Calculated properties

With r²SCAN, we obtain for neutral As_Sb in As₂B₄PSb (Pmm2) (32 atoms per supercell, pure elements as reference) a defect formation energy of -1.18 eV. Calculations on neutral V_Si (site 11 of 15) in ordered Sn₀.₀₆₂₅Si₀.₉₃₇₅ (P3m1) (supercell size: 64 atoms, chemical potential limit: Sn-rich) with r²SCAN (remark: doubtful: the cells may differ in a second way, such as a distortion that only some of them made, so their differences needn't come from the stated change) yield a defect formation energy of 3.01 eV. With r²SCAN, we obtain for a neutral Ag vacancy in PtAu4Ag (Cmmm) (36-atom cell, from the pure elements) a defect formation energy of 0.93 eV. Calculations on a neutral Pd interstitial in Ca2Pd9Sb4 (P-3m1) (45-atom cell, from the pure elements) with r²SCAN+SOC (remark: doubtful: it includes the strain energy of another functional's geometry) yield a defect formation energy of -0.33 eV. Calculations on neutral V_Pt in Pd₃Pt₃Zn (P6₃/m) (28 atoms per supercell, pure elements as reference) with PBEsol yield a defect formation energy of 1.14 eV. Calculations on neutral V_S (site 1 of 5) in Pb₅S₅TeZn (P1) (24 atoms per supercell, pure elements as reference) with PET-MAD-S 1.6 (machine-learned potential) yield a defect formation energy of 2.53 eV. Calculations on neutral V_Te (site 1 of 2) in PbSn₂Te₃ (Immm) (30 atoms per supercell, pure elements as reference) with rSCAN (remark: doubtful: it includes the strain energy of another functional's geometry) yield a defect formation energy of 2.15 eV. Calculations on a neutral S vacancy (site 1 of 4) in Zn7S4Se3 (Cm) (28-atom cell, from the pure elements) with LDA (remark: doubtful: it includes the strain energy of another functional's geometry) yield a defect formation energy of 4.35 eV.